Calculated properties

formula  space group  system  method  strain energy [meV atom⁻¹]  mean in-plane stress σ_∥ (positive = tensile) [GPa]
In4As3P  P-43m  +2.4% biaxial strain in the (001) plane  GFN1-xTB (tight binding)  4.697  1.153